Calculated properties

Calculations on an added argon atom in amorphous Ti37Al27C36 (in one cell, at the most stable site, with nearby atoms Al 2.62, Ti 2.66, Ti 2.72, Ti 2.80, C 2.81, C 2.97, C 2.97 Å away, without zero-point energy) with PBEsol on rescaled r²SCAN geometries (remark: not checked against measurements; a site's energy may be too low, if the glass itself settled; a most stable site has a host atom moved to another place, and a lower one may have been missed; a learned potential made the glass) yield a solution energy at the most stable site (per atom, from Ar gas) of 3.25 eV.
With r2SCAN meta-GGA, we obtain for an extra O atom in amorphous Ti42C17N41 (in one cell, at the most stable site, with nearby atoms Ti 1.98, Ti 2.10, Ti 2.13, Ti 2.14 Å away, without zero-point energy) (remark: not checked against measurements; a most stable site has a host atom moved to another place, and a lower one may have been missed; a learned potential made the glass) a solution energy at the most stable site (per atom, from triplet O2 gas) of -4.48 eV.
Calculations on an added fluorine atom in amorphous W64B20N16 (mean over cells, without zero-point energy) with PBEsol on rescaled r²SCAN geometries (remark: not checked against measurements; a most stable site has a host atom moved to another place, and a lower one may have been missed; a site's energy may be too low, if the glass itself settled; a cell of the glass isn't fully settled; a learned potential made the glass) yield a solution energy at the most stable site (per atom, from F2 gas) of -2.28 eV.
With PBEsol on rescaled r²SCAN geometries, we obtain for an added boron atom in amorphous TaN (mean over cells, without zero-point energy) (remark: not checked against measurements; the glass itself settled at a site, which makes this unsure; a most stable site has a host atom moved to another place, and a lower one may have been missed; a learned potential made the glass) a solution energy at the most stable site (per atom, from α-rhombohedral B) of -0.60 eV.